DFT results

TASK gives a sheet of WReS4 a work function φ of 4.04 eV.

hybrid DFT (HSE06) predicts that a (100)-oriented Ta2RuPt surface [I4/mmm] (d_slab = 6.1 Å) has a work function φ of 4.70 eV.